At the r²SCAN+rVV10 with HSE06 band edges level, an O-on-As substitution (O_{As}) in tetragonal As1 Ga2 Sb1 in I-42d shows a zero-phonon transition energy for electron capture by the q = +1 defect of 0.60 eV, a relaxation energy E_rel (electron capture, initial charge +1) of 0.06 eV, an emission maximum assuming radiative electron capture by a center of charge +1 of 0.54 eV and a PL FWHM (300 K, electron capture, initial charge +1) of 0.13 eV.